DFT results

La3AgSn [C2/m], 119Sn Mössbauer spectrum | r2SCAN | field gradient Vzz (Sn): 12.5 ×10²¹ V/m² | field gradient's asymmetry (Sn): 0.34
AgLi₂NpSe₄ [P2/m] | r2SCAN | field gradient Vzz (Ag): 1.64 ×10²¹ V/m² | field gradient's asymmetry (Ag): 0.40
AgCoF₆Li [C2/c] | r2SCAN+U | field gradient Vzz (Co): 20.8 ×10²¹ V/m² | field gradient's asymmetry (Co): 0.32 | quadrupole coupling size (Co): 211 MHz | highest NQR line (Co): 44.8 MHz
LaHgTc2O8 [P-3m1] | r2SCAN+rVV10 | field gradient Vzz (Hg): 1.95 ×10²¹ V/m² | field gradient's asymmetry (Hg): 0.00
CuIrSi₂Y [I4̄m2] | r2SCAN | field gradient Vzz (Ir): -14.3 ×10²¹ V/m² | field gradient's asymmetry (Ir): 0.00 | quadrupole coupling size (Ir): 282 MHz | highest NQR line (Ir): 141 MHz
IrO₄Rb₄ [I4/m] | r2SCAN | field gradient Vzz (Ir): 53.1 ×10²¹ V/m² | field gradient's asymmetry (Ir): 0.00
AlPt₂Sc₂ [C2/c] | r2SCAN | field gradient Vzz (Pt): 29.8 ×10²¹ V/m² | field gradient's asymmetry (Pt): 0.66
B₄FeIr₂Rh₂Y₂ [Fmmm] | r2SCAN | field gradient Vzz (Ir): -11.7 ×10²¹ V/m² | field gradient's asymmetry (Ir): 0.30 | quadrupole coupling size (Ir): 231 MHz | highest NQR line (Ir): 117 MHz
IrLiPt₂ [Cmmm] | r2SCAN | field gradient Vzz (Ir): 5.43 ×10²¹ V/m² | field gradient's asymmetry (Ir): 0.44
HfIrNiZn [I4̄m2] | r2SCAN | field gradient Vzz (Ir): 3.05 ×10²¹ V/m² | field gradient's asymmetry (Ir): 0.00 | quadrupole coupling size (Ir): 60.2 MHz | highest NQR line (Ir): 30.1 MHz
LaPdAu2Zn2 [Cmmm] | r2SCAN | field gradient Vzz (Au): -14.4 ×10²¹ V/m² | field gradient's asymmetry (Au): 0.35 | quadrupole coupling size (Au): 190 MHz | highest NQR line (Au): 96.9 MHz
Sr3Au2 [R-3] | r2SCAN | field gradient Vzz (Au): -8.99 ×10²¹ V/m² | field gradient's asymmetry (Au): 0.92 | quadrupole coupling size (Au): 119 MHz | highest NQR line (Au): 67.2 MHz